{"formula": "ErMgTl", "sg": "P-62m, No. 189", "xc": "DFT-PBEsol", "fully quasi-harmonic average linear thermal expansivity at 300 K using the PBEsol functional [×10⁻⁶ K⁻¹]": 16.2, "proportion of the positive thermal expansion contribution cancelled by negative-Grüneisen phonons at 300 K in PBEsol [%]": 0.0, "adiabatic dT/dP at T = 300 K (DFT-PBEsol) [K/GPa]": 8.1}
{"formula": "DyTaOs2", "sg": "Fm-3m, No. 225", "xc": "PBEsol, fully quasi-harmonic", "fully quasi-harmonic average linear thermal expansivity at 300 K using the PBEsol functional [×10⁻⁶ K⁻¹]": 6.7}
{"formula": "DyPaN2", "sg": "R-3m, No. 166", "xc": "PBEsol, fully quasi-harmonic", "fully quasi-harmonic average linear thermal expansivity at 300 K using the PBEsol functional [×10⁻⁶ K⁻¹]": 6.5}
{"formula": "Li2Ti3CuBi3", "sg": "P63/mcm, No. 193", "xc": "DFT-PBEsol", "fully quasi-harmonic average linear thermal expansivity at 300 K using the PBEsol functional [×10⁻⁶ K⁻¹]": 17.8, "PBEsol percentage of the other modes' thermal expansion cancelled at 300 K by phonons that stiffen on expansion [%]": 0.0, "mismatch in average coefficient of linear thermal expansion (CLTE) at 300 K against a reference of 21 × 10⁻⁶/K (PBEsol) [×10⁻⁶ K⁻¹]": 4.7}
{"formula": "Y2CO", "sg": "R-3m, No. 166", "xc": "DFT-PBEsol", "fully quasi-harmonic average linear thermal expansivity at 300 K using the PBEsol functional [×10⁻⁶ K⁻¹]": 11.4, "PBEsol percentage of the other modes' thermal expansion cancelled at 300 K by phonons that stiffen on expansion [%]": 0.0, "(∂P/∂T)_V (300–1000 K, PBEsol) [MPa/K]": 4.80}
{"formula": "Al4NbCN4", "sg": "P3m1, No. 156", "xc": "DFT-PBEsol", "fully quasi-harmonic average linear thermal expansivity at 300 K using the PBEsol functional [×10⁻⁶ K⁻¹]": 3.9, "PBEsol percentage of the other modes' thermal expansion cancelled at 300 K by phonons that stiffen on expansion [%]": 1}
{"formula": "rock-salt NdP", "xc": "PBEsol, fully quasi-harmonic", "fully quasi-harmonic average linear thermal expansivity at 300 K using the PBEsol functional [×10⁻⁶ K⁻¹]": 9.3}
{"formula": "MoCrC2", "sg": "P-6m2", "xc": "PBEsol, fully quasi-harmonic", "fully quasi-harmonic average linear thermal expansivity at 300 K using the PBEsol functional [×10⁻⁶ K⁻¹]": 4.3}
{"formula": "LaNiPH2", "sg": "P63/mmc, No. 194", "xc": "DFT-PBEsol", "fully quasi-harmonic average linear thermal expansivity at 300 K using the PBEsol functional [×10⁻⁶ K⁻¹]": 12.0}
{"formula": "CsCl-type MgRh", "sg": "Pm-3m", "xc": "DFT-PBEsol", "fully quasi-harmonic average linear thermal expansivity at 300 K using the PBEsol functional [×10⁻⁶ K⁻¹]": 13.2, "PBEsol percentage of the other modes' thermal expansion cancelled at 300 K by phonons that stiffen on expansion [%]": 0.0}
{"formula": "TbB2C2", "sg": "P4/mbm, No. 127", "xc": "DFT-PBEsol", "fully quasi-harmonic average linear thermal expansivity at 300 K using the PBEsol functional [×10⁻⁶ K⁻¹]": 6.5, "PBEsol percentage of the other modes' thermal expansion cancelled at 300 K by phonons that stiffen on expansion [%]": 0.0, "magnitude of the PBEsol mean coefficient of linear thermal expansion αL at 300 K [×10⁻⁶ K⁻¹]": 6.3}
{"formula": "YB2C2", "sg": "Pbcn, No. 60", "xc": "DFT-PBEsol", "fully quasi-harmonic average linear thermal expansivity at 300 K using the PBEsol functional [×10⁻⁶ K⁻¹]": 4.2, "PBEsol percentage of the other modes' thermal expansion cancelled at 300 K by phonons that stiffen on expansion [%]": 0.0}
{"formula": "PmErIn2", "sg": "Fm-3m, No. 225", "xc": "PBEsol, fully quasi-harmonic", "fully quasi-harmonic average linear thermal expansivity at 300 K using the PBEsol functional [×10⁻⁶ K⁻¹]": 15.6}
{"formula": "cubic TbH2", "xc": "PBEsol, fully quasi-harmonic", "fully quasi-harmonic average linear thermal expansivity at 300 K using the PBEsol functional [×10⁻⁶ K⁻¹]": 6.8}
{"formula": "RhP3", "sg": "Im-3", "xc": "DFT-PBEsol", "fully quasi-harmonic average linear thermal expansivity at 300 K using the PBEsol functional [×10⁻⁶ K⁻¹]": 5.0, "PBEsol percentage of the other modes' thermal expansion cancelled at 300 K by phonons that stiffen on expansion [%]": 0.0}
{"formula": "Nb2MoSi2", "sg": "P4/mbm", "xc": "PBEsol, fully quasi-harmonic", "fully quasi-harmonic average linear thermal expansivity at 300 K using the PBEsol functional [×10⁻⁶ K⁻¹]": 7.2}
{"formula": "Mo3Al8", "sg": "C2/m, No. 12", "xc": "DFT-PBEsol", "fully quasi-harmonic average linear thermal expansivity at 300 K using the PBEsol functional [×10⁻⁶ K⁻¹]": 8.8, "PBEsol percentage of the other modes' thermal expansion cancelled at 300 K by phonons that stiffen on expansion [%]": 0.0}
{"formula": "KSmO2", "sg": "R-3m, No. 166", "xc": "PBEsol, fully quasi-harmonic", "fully quasi-harmonic average linear thermal expansivity at 300 K using the PBEsol functional [×10⁻⁶ K⁻¹]": 15.3}
{"formula": "Zr3C2", "sg": "C2/m", "xc": "DFT-PBEsol", "fully quasi-harmonic average linear thermal expansivity at 300 K using the PBEsol functional [×10⁻⁶ K⁻¹]": 5.1, "PBEsol percentage of the other modes' thermal expansion cancelled at 300 K by phonons that stiffen on expansion [%]": 0.0}
{"formula": "Hf2BN", "sg": "R3m, No. 160", "xc": "PBEsol, fully quasi-harmonic", "fully quasi-harmonic average linear thermal expansivity at 300 K using the PBEsol functional [×10⁻⁶ K⁻¹]": 6.1}
{"formula": "MgAl2S4", "sg": "I-42m", "xc": "PBEsol, fully quasi-harmonic", "fully quasi-harmonic average linear thermal expansivity at 300 K using the PBEsol functional [×10⁻⁶ K⁻¹]": 6.2}
{"formula": "WAlB MAB phase", "xc": "DFT-PBEsol", "fully quasi-harmonic average linear thermal expansivity at 300 K using the PBEsol functional [×10⁻⁶ K⁻¹]": 7.0, "proportion of the positive thermal expansion contribution cancelled by negative-Grüneisen phonons at 300 K in PBEsol [%]": 0.0}
{"formula": "Hf5CuSb3", "sg": "P63/mcm, No. 193", "xc": "DFT-PBEsol", "fully quasi-harmonic average linear thermal expansivity at 300 K using the PBEsol functional [×10⁻⁶ K⁻¹]": 10.2, "PBEsol percentage of the other modes' thermal expansion cancelled at 300 K by phonons that stiffen on expansion [%]": 0.0, "mismatch of mean αL(300–1000 K) with 8 × 10⁻⁶ K⁻¹ (DFT-PBEsol) [×10⁻⁶ K⁻¹]": 2.1}
{"formula": "Cu6P2Se", "sg": "I4/mmm", "xc": "DFT-PBEsol", "fully quasi-harmonic average linear thermal expansivity at 300 K using the PBEsol functional [×10⁻⁶ K⁻¹]": 19.6, "PBEsol percentage of the other modes' thermal expansion cancelled at 300 K by phonons that stiffen on expansion [%]": 1}
{"formula": "TlPb2Bi", "sg": "P4/mmm, No. 123", "xc": "DFT-PBEsol", "fully quasi-harmonic average linear thermal expansivity at 300 K using the PBEsol functional [×10⁻⁶ K⁻¹]": 35.5, "PBEsol percentage of the other modes' thermal expansion cancelled at 300 K by phonons that stiffen on expansion [%]": 0.0}
{"formula": "KAu2Si2", "sg": "I4/mmm", "xc": "DFT-PBEsol", "fully quasi-harmonic average linear thermal expansivity at 300 K using the PBEsol functional [×10⁻⁶ K⁻¹]": 21.6, "PBEsol percentage of the other modes' thermal expansion cancelled at 300 K by phonons that stiffen on expansion [%]": 0.0}
{"formula": "Ta3B2", "sg": "P4/mbm, No. 127", "xc": "PBEsol, fully quasi-harmonic", "fully quasi-harmonic average linear thermal expansivity at 300 K using the PBEsol functional [×10⁻⁶ K⁻¹]": 5.1}
{"formula": "ZrSi", "sg": "Fm-3m, No. 225", "xc": "PBEsol, fully quasi-harmonic", "fully quasi-harmonic average linear thermal expansivity at 300 K using the PBEsol functional [×10⁻⁶ K⁻¹]": 7.0, "observed": "ZrSi (phase not stated): linear thermal expansion coefficient 8.3 10⁻⁶/K"}
{"formula": "CaPdH2", "sg": "P4/mmm, No. 123", "xc": "PBEsol, fully quasi-harmonic", "fully quasi-harmonic average linear thermal expansivity at 300 K using the PBEsol functional [×10⁻⁶ K⁻¹]": 15.1}
{"formula": "rock-salt ScP", "sg": "Fm-3m, No. 225", "xc": "DFT-PBEsol", "fully quasi-harmonic average linear thermal expansivity at 300 K using the PBEsol functional [×10⁻⁶ K⁻¹]": 9.6, "PBEsol percentage of the other modes' thermal expansion cancelled at 300 K by phonons that stiffen on expansion [%]": 0.0}
{"formula": "ScCuSn", "sg": "P63mc, No. 186", "xc": "DFT-PBEsol", "fully quasi-harmonic average linear thermal expansivity at 300 K using the PBEsol functional [×10⁻⁶ K⁻¹]": 12.4, "PBEsol percentage of the other modes' thermal expansion cancelled at 300 K by phonons that stiffen on expansion [%]": 0.0}
{"formula": "NdGaSb2", "sg": "C2221", "xc": "DFT-PBEsol", "fully quasi-harmonic average linear thermal expansivity at 300 K using the PBEsol functional [×10⁻⁶ K⁻¹]": 13.1, "proportion of the positive thermal expansion contribution cancelled by negative-Grüneisen phonons at 300 K in PBEsol [%]": 1}